r²SCAN gives NaLi5O3 (P4/nmm) a formation energy from the elements of -1.87 eV atom⁻¹.

r²SCAN gives trigonal HfPd₂Pt₆ (P3̄1m) a crystallographic density D_x of 18.53 g/cm^3, an energy above the convex hull of competing phases of 31 meV/atom, a cohesion energy of 5.92 eV atom⁻¹ and a density of states at the Fermi level of 0.96 per eV per atom.

r2SCAN+U+rVV10 gives the (100) surface of Cu2Ti5O12 (P21/c) an E_surf of 0.79 J m⁻².

r2SCAN+rVV10 predicts that monoclinic CaPb₂O₂Br₂ (C2/m) has a compression modulus of 30 GPa.

r2SCAN+rVV10 predicts that KNdCl4 (I41/amd) has a V/N of 27.5 Å³/atom.

Experimentally, GeS (Pnma) has a band gap of 1.8 eV (300 K). r²SCAN gives orthorhombic GeS (Pnma) a calculated band gap E_g of 1.26 eV.

the study of adsorption in HSE06+D4 (starting from r2SCAN's structures) predicts that a (001)-oriented tetragonal ScHf₂CN₂ surface (P4/nmm) has an energy of adsorption of hydrogen from D4-corrected HSE06 of -0.12 eV.

the study of a defect (r2SCAN, along one configuration coordinate) predicts that P on S's site in Be4SeS3 (Pmn21) has a RT width of the acceptor PL band of 0.44 eV and a HR factor of the defect of 7.0.

HSE gives hexagonal EuTa₇O₁₉ (P6̄c2) a calculated direct gap E_g^dir of 2.75 eV.

Experiment gives TiO2 (P42/mnm) a band gap of 3.0 eV (rutile). HSE gives rutile TiO2 (P42/mnm) a calculated band gap E_g of 3.44 eV.

r2SCAN+rVV10 predicts that CsGe2SiP3 (C2/m) has a formation energy from the elements of -0.29 eV atom⁻¹.

r2SCAN+rVV10 predicts that orthorhombic ZnGeO₃ (Pbam) has a formation energy from the elements of -1.68 eV atom⁻¹.